According to hybrid DFT (HSE06), monoclinic LaAlS2 (P21/m) has a calculated energy band gap of 1.34 eV. According to GW (G₀W₀@r2SCAN), rhombohedral K2CdSnBr6 (R3) has a calculated min. direct gap of 3.820 eV. According to PBEsol on HSE06 bands + spin-orbit coupling, tetragonal B2PAs (I-42d) (biaxially strained by +0.8% in the (100) plane) has an isotropically averaged electron mobility μ_e at room temperature of 1926 cm2/V·s, a directionally averaged electron mobility in the plane of the applied strain at room temperature of 2666 cm2/V·s, a μ_e,⊥(300 K) along the strain-plane normal of 446.8 cm2/V·s, a direction-averaged hole drift mobility at room temperature of 2561 cm2/V·s, a mean μ_p within the strained plane at room temperature of 2770 cm2/V·s and an out-of-plane hole mobility at room temperature (normal to the strain plane) of 2143 cm2/V·s. According to hybrid DFT (HSE06), tetragonal CsCdSb (P4/nmm) (using the CsCdAs cell parameters) (remark: doubtful) has a calculated energy band gap of 0.23 eV. According to DFT (r2SCAN), Ti4NbCo (P4/mmm) (+4.5% shear strain between [001] and [100]) (remark: without LO-TO splitting) has an ω_max(Γ) of 308 cm⁻¹. At the revTPSS level, tetragonal Ti2Al (I4/mmm) shows a ΔE_f of -0.28 eV/atom. According to HISS, TiSi5Mo2Ru4 (I4/mmm) has an average volume per atom of 12.8 Å3/atom. According to DFT (PBEsol), WPt2Cu (P4/mmm) (-1.5% biaxial strain in the (100) plane) has an average volume per atom of 13.9 Å3/atom. At the DFT (r2SCAN) level, hexagonal Ag2LiSb (P63/mmc) shows an electronic density of states near the Fermi level (within about 0.4 eV) of 0.069 states/eV per atom and a largest normal-mode wavenumber at the simulation cell's Brillouin-zone center of 357.4 cm⁻¹. According to optB88-vdW, L12 Pd3Ag (biaxially strained by -2.25% in the (001) plane) has an electronic density of states near the Fermi level (within about 0.2 eV) of 1.063 states/eV per atom and a direction-averaged in-plane stress σ_ip (positive for tension) of -3.773 GPa. According to optB86b-vdW, tetragonal TaRhCoZn (I-4m2) (P = 10 GPa) has an electronic density of states near the Fermi level (within about 0.2 eV) of 0.363 states/eV per atom and a mean carrier speed at the Fermi energy of 5.288 10⁵ m/s. At the hybrid DFT (HSE06) level, monoclinic gadolinium pyrosilicate (C2/m) (P = 10 GPa) (remark: without LO-TO splitting) shows an ω_max(Γ) of 1101 cm⁻¹. At the r2SCAN+D4 level, tetragonal SrCu2O2 (I41/amd) shows an average volume per atom of 14.4 Å3/atom. At the SevenNet-l3i5 (machine-learned potential) level, W2NbMo (P-1) shows an average volume per atom of 16.5 Å3/atom. At the SevenNet-l3i5 (machine-learned potential) level, tetragonal BaYF5 (P4/mmm) (biaxially strained by -1.5% in the (001) plane) shows an average volume per atom of 14.5 Å3/atom. At the MACE-MPA-0 (machine-learned potential) level, tetragonal Sr2Mo4Si3GeC2 (I4mm) shows a ΔE_f of -0.28 eV/atom.